First-principles data

r2SCAN+rVV10 run on a-Ge25Sb14Se55Te6 (remark: a learned potential made the glass) finished: specific heat capacity in the harmonic approximation at 100 K = 0.207 J/g·K, specific heat capacity in the harmonic approximation at 150 K = 0.244 J/g·K, specific heat capacity in the harmonic approximation at 200 K = 0.261 J/g·K, specific heat capacity in the harmonic approximation at 250 K = 0.270 J/g·K, specific heat capacity in the harmonic approximation at 300 K = 0.276 J/g·K, specific heat capacity in the harmonic approximation at 400 K = 0.281 J/g·K
r2SCAN+rVV10 run on amorphous 88.9ZnO-8.3Al2O3-2.8In2O3 (mol%) (remark: a learned potential made the glass) finished: specific heat capacity in the harmonic approximation at 100 K = 0.236 J/g·K, specific heat capacity in the harmonic approximation at 150 K = 0.336 J/g·K, specific heat capacity in the harmonic approximation at 200 K = 0.413 J/g·K, specific heat capacity in the harmonic approximation at 250 K = 0.470 J/g·K, specific heat capacity in the harmonic approximation at 300 K = 0.511 J/g·K, specific heat capacity in the harmonic approximation at 400 K = 0.563 J/g·K